Computed values

r2SCAN, from the optical spectrum predicts that rhombohedral Mg3Zr12N16 (#166) has a plasma energy of the free electrons of 5.21 eV.